DFT results

With r²SCAN+rVV10, we obtain for a (101)-oriented surface of orthorhombic Y6PdTe2 in Pnma (terminated by Y over a half layer of Y, Pd, Y, Te and Y) a surface relaxation Δz of the outer Y atoms (relative to the slab center, outward positive) of -0.30 Å.
Calculations on a (20-1)-oriented surface of monoclinic CoV2Se4 in C2/m (terminated by Se over VSe) with r2SCAN yield a surface relaxation Δz of the outer Se atoms (relative to the slab center, outward positive) of 0.07 Å.